Calculated properties

crystal; space group; system; functional; remark; result
ordered WS0.75Se1.25; No. 156; As incorporated on the S sublattice (site 3 of 3), 16.7% As; LDA; -; computed energy of the lowest unoccupied state relative to the highest occupied state 0.000 eV
In3Ga2As3Sb2; Cm; neutral In-on-Sb antisite (next to 4 In), 30-atom cell; HSEsol; doubtful: the moment doesn't fit the electron count, so bands are partly filled on this k-mesh; "computed energy of the lowest unoccupied state relative to the highest occupied state 0.000 eV; total magnetic moment per cell 1.492 Bohr magnetons; maximum local spin moment 0.180 Bohr magnetons"
trigonal Te; P3221; I substituting for Te, under +1% of biaxial strain in the (0001) plane, 5.56% I; PBE+D3(BJ); -; computed energy of the lowest unoccupied state relative to the highest occupied state 0.000 eV
ordered Ga0.25In0.75N; No. 215; C incorporated on the N sublattice, 6.25% C; PBE+D3; -; computed energy of the lowest unoccupied state relative to the highest occupied state 0.000 eV
CoC2N2S2; No. 12; neutral N vacancy, 28-atom cell; rev-vdW-DF2; doubtful; computed energy of the lowest unoccupied state relative to the highest occupied state 0.000 eV
In7PAs6; No. 146; neutral interstitial Cu atom, 28-atom cell; r2SCAN; -; computed energy of the lowest unoccupied state relative to the highest occupied state 0.000 eV
ordered Ge0.75Si0.25; No. 115; neutral Ge vacancy (next to 4 Ge), 32-atom cell; PBE; -; computed energy of the lowest unoccupied state relative to the highest occupied state 0.000 eV
Hf2Te3S3; -; neutral Hf vacancy (7-fold site) in a sheet, under +1% of biaxial strain in its plane, 32-atom cell; PBEsol; -; computed energy of the lowest unoccupied state relative to the highest occupied state 0.000 eV
Cu2ScAlO4; No. 10; neutral Cu-on-Al antisite, 32-atom cell; HSE03; -; "computed energy of the lowest unoccupied state relative to the highest occupied state 0.000 eV; total magnetic moment per cell 2 Bohr magnetons; maximum local spin moment 0.759 Bohr magnetons"
PdSeS; Pca21; P substituting for S, 25% P; SCAN; -; computed energy of the lowest unoccupied state relative to the highest occupied state 0.000 eV
ordered Si0.5Ge0.5; No. 44; neutral Ge vacancy, under -1% of biaxial strain in the (001) plane ({100} on the underlying tetragonal axes), 32-atom cell; LDA; -; computed energy of the lowest unoccupied state relative to the highest occupied state 0.000 eV
ordered Sn0.25Ge0.125Si0.625; No. 8; As incorporated on the Si sublattice (site 8 of 10), 1 in 30; LDA; -; computed energy of the lowest unoccupied state relative to the highest occupied state 0.000 eV
ordered Cd0.5Hg0.5S; No. 156; Br incorporated on the S sublattice (next to 3 Cd and 1 Hg), 25% Br; r2SCAN; -; computed energy of the lowest unoccupied state relative to the highest occupied state 0.000 eV
ordered SnS0.5Se0.5; No. 166; -; vdW-DF-C09; doubtful: the k-points may have missed a band edge, or a crossing of bands; computed energy of the lowest unoccupied state relative to the highest occupied state 0.089 eV
ScGe2SbTe5; No. 156; Tl incorporated on the Ge sublattice (site 1 of 2), 25% Tl; r2SCAN; -; computed energy of the lowest unoccupied state relative to the highest occupied state 0.000 eV
stannite copper zinc tin sulphide; -; -; SCAN; -; computed energy of the lowest unoccupied state relative to the highest occupied state 0.287 eV